DFT results

We ran ωB97M-V//PBE0-D3(BJ) on the gas-phase reaction SbH2Br → SbH + HBr (remark: not checked against measurements) and found that its reaction enthalpy at 298 K is 159.9 kJ/mol, its Gibbs energy of reaction at 298 K and 1 bar is 124 kJ/mol, its Gibbs energy of reaction at 500 K and 1 bar is 100 kJ/mol and its Gibbs energy of reaction at 700 K and 1 bar is 75 kJ/mol.